First-principles data

[PBEsol] Cu2 Pd2 Zn1 (#139), cell parameters taken from Pd2Au2Zn: min. optical phonon freq. at Γ (imag. as negative) = 65.34 cm^-1
[PBEsol] Cl6 Cs2 Ir1 Na1 (#164): K0 = 9 GPa
[PBEsol] Mo1 Ni2 Ru1 (#123): bulk resistivity × MFP, directional mean = 4.934 10⁻¹⁶ Ω m², in-plane ρλ product = 4.543 10⁻¹⁶ Ω m², c-axis resistivity–mean free path product = 5.958 10⁻¹⁶ Ω m², VRH Poisson's ratio = 0.315, polycrystalline longitudinal sound velocity = 6.339 km/s, vt (polycrystal) = 3.296 km/s
[r2SCAN] Ca2ZrTiN4 (P4mm): min. optical phonon freq. at Γ (imag. as negative) = 81.78 cm^-1
[LDA] Ba1 Sb2 Te4 (#166): C33 = 73.24 GPa, C44 = 44.64 GPa, VRH Poisson's ratio = 0.275
[PET-OMAD-S (machine-learned potential)] In1 K1 S2 (#119): K0 = 33 GPa
[AM05] MoPt6Zn (P4/mmm): near-Fermi-level density of states (DOS, window half-width ≈ 0.2 eV) = 0.664 states/eV per atom
[PET-OMat-S (machine-learned potential)] BaRuTe (P-6m2): heat of formation = -0.37 eV/atom